First-principles data

quadruple perovskite Mn$_4$Cu$_3$LaO$_{12}$ by r2SCAN+U => principal component of the electric field gradient at the lanthanum site 0.00 ×10²¹ V/m², principal component of the electric field gradient at the copper site -10.5 ×10²¹ V/m², Cu-site field-gradient asymmetry parameter 0.14, magnitude of the Cu quadrupole coupling constant 55.8 MHz, position of the highest-frequency peak in the copper NQR spectrum 28.0 MHz, principal component of the electric field gradient at the manganese site -0.79 ×10²¹ V/m²
tetragonal InCs$_4$Br$_6$ (space group P4/mnc) by r2SCAN+rVV10 => average atomic basin volume of cesium from Bader analysis 38.2 Å^3, average atomic basin volume of indium from Bader analysis 21.6 Å^3, average atomic basin volume of bromine from Bader analysis 42.9 Å^3
rhombohedral In$_2$Mg$_2$Ca$_2$Ba (space group R$\bar{3}$m) by DFT-r2SCAN => ΔE$_f$ -0.38 eV atom⁻¹
monoclinic Zn$_2$Pt$_2$Mg (space group C2/m) by DFT-r2SCAN => atomic volume 14.8 Å^3/atom
monoclinic PuY$_3$S$_6$ (space group P2$_1$/m) by DFT-r2SCAN => distance between the nearest yttrium and sulfur atoms 2.67 Å, distance between the nearest plutonium and sulfur atoms 2.87 Å
monoclinic thallium(I) chromate (Tl$_2$CrO$_4$) (space group C2/m) by DFT-r2SCAN => average atomic basin volume of thallium from Bader analysis 27.3 Å^3, average atomic basin volume of chromium from Bader analysis 7.2 Å^3, average atomic basin volume of oxygen from Bader analysis 15.7 Å^3
CrPd9Al2 (space group P4/mmm) by DFT-r2SCAN (remark: metallic, and in good metals electrons carry most of the heat) => bulk modulus divided by modulus of rigidity 3.15, compressional wave velocity 4.99 km s⁻¹, S-wave velocity V$_S$ 2.35 km s⁻¹, average sound velocity 2.65 km s⁻¹, Debye temp. 323 K, minimum lattice contribution to the thermal conductivity 0.90 W/(m K)
orthorhombic SnAu$_2$Sc$_3$ (space group Cmmm) by DFT-r2SCAN => atomic volume 20.4 Å^3/atom
Cu5Al (space group Amm2) by DFT-r2SCAN => shortest Cu–Cu distance 2.52 Å, distance between the nearest copper and aluminum atoms 2.55 Å
rhombohedral PtSr$_3$LiO$_6$ (space group R$\bar{3}$c) by DFT-r2SCAN => average Bader charge of Li 0.91 e, average Bader charge of Sr 1.59 e, average Bader charge of Pt 1.68 e, average Bader charge of O -1.23 e
Sb4O4(SO4)(OH)2 (space group Pca21) by r2SCAN shifted to the HSE06 gap => absorption threshold for vertical transitions at α = 1 μm⁻¹ 4.68 eV, calculated absorption onset relative to the band gap 0.03 eV, absorption threshold for vertical transitions at α = 10 μm⁻¹ 5.24 eV, linear absorption coefficient (direct transitions, 589 nm) 0.00 per μm, photovoltaic efficiency limit of a 0.5 μm film from direct optical transitions 0.0 %
monoclinic Pt$_8$V$_2$Nb (space group C2/m) by DFT-r2SCAN => D(E$_F$) 0.79 per eV per atom
tetragonal In$_2$Co$_2$O$_7$ (space group I4$_1$/amd) by r2SCAN+U => calculated band gap 0.93 eV
monoclinic C$_{16}$H$_{14}$N$_2$OS (space group P2$_1$) by r2SCAN+rVV10 => electron band mass 21.00 m_0
AgInGa (space group Pmmm) by DFT-r2SCAN => shortest Ga–Ga distance 2.54 Å, distance between the nearest silver and gallium atoms 2.81 Å, shortest In–In distance 2.84 Å
monoclinic Cu$_3$AsSe$_2$S$_2$ (space group C2) by DFT-r2SCAN => shear elastic modulus 30.6 GPa, E 80.7 GPa, Poisson ratio 0.32, crystal density 5.14 g/cm³, bulk modulus (K) 74.0 GPa, A$_U$ 0.80